Calculated properties

Formula, Space group, Functional, Result
V3Mn8In intermetallic, P3m1, r²SCAN, volume 14.5 Å³ per atom
Cu2YGeSi, I4mm, r²SCAN, "electrons per atom (filled shells, Ge 4p) 3.3; band centre from the Fermi level (filled shells, Ge 4p) -3.59 eV; electrons per atom (filled shells, Si 3p) 3.2; band centre from the Fermi level (filled shells, Si 3p) -3.75 eV"